Calculated properties

formula; system; theory; remark; eQV_zz/h at the ⁴⁵Sc nucleus [MHz]; nuclear quadrupole coupling asymmetry η
ferroelectric orthorhombic HfO2; defect pair of a substitutional Sc impurity at the Hf site and a substitutional Ti impurity at the Hf site, charge 0, spin 1/2, about C1 symmetry, nucleus: Sc with 7 O at 2.05 to 2.38 Å, part of the defect, 2.38 Å from the atom with the most spin; HSE06; "not checked against measurements; a lower, rearranged state exists; the electron may be partly the host's own"; -25.2; 0.23